Simulation summary

r2SCAN meta-GGA predicts that Pt12GaSn3 in No. 123 has a unit-cell edge length a of 4.001 Å and a unit-cell edge length c of 15.96 Å.
r2SCAN meta-GGA gives ZrW13B14 in No. 5 a unit-cell edge length a of 11.39 Å, a unit-cell edge length b of 8.507 Å and a unit-cell edge length c of 7.086 Å.
r2SCAN meta-GGA gives a Cd substitutional on In (site 1 of 2) in Ag2In in No. 189 (11.1% Cd) a unit-cell edge length a of 8.121 Å, a unit-cell edge length c of 2.979 Å, a mean dopant-site bond length (CN = 11) of 2.915 Å and a relative variation of the volume per atom of -0.720 %.
r2SCAN meta-GGA gives In3AsSb2 in No. 115 a unit-cell edge length a of 4.542 Å and a unit-cell edge length c of 19.16 Å.